Calculations on the neutral scandium vacancy in Sc₂CrSbO₈ in Cmmm (24 atoms per supercell, pure elements as reference) with HSE (remark: doubtful: it includes the strain energy of another functional's geometry) yield a defect formation enthalpy ΔHf of 15.27 eV.